Simulation summary

DFT-r2SCAN run on amorphous In-Ga-Zn-O (In:Ga:Zn = 1:4:1), O atom (bonded to 3 Ga; 2.59 Å from the defect) at an O vacancy holding one H (charge -1; as H on metal; the missing O was bonded to 1 In and 3 Ga; nearest metals Ga at 1.8 Å, Ga at 2.0 Å, In at 2.5 Å, Ga at 2.5 Å and Ga at 3.1 Å) (remark: such values missed their lab check; a learned potential made the glass; metals trap two of the electrons, and in HSE06 such forms are almost never as stable as charge +1) finished: C_Q (e²qQ/h) of ¹⁷O = 5.20 MHz, EFG asymmetry parameter η = 0.20
PBEsol on HSE06 geometries run on alpha-quartz silica (P3_221, no. 154), pair made of substitutional B on the Si site and substitutional S on the O site, charge +2, spin 1/2, about C1 symmetry, nucleus: Si with 3 O at 1.58 to 1.60 Å and 1 S at 2.36 Å, 2.36 Å from the atom with the most spin finished: atomic spin population (Voronoi partitioning) = 0.002 electrons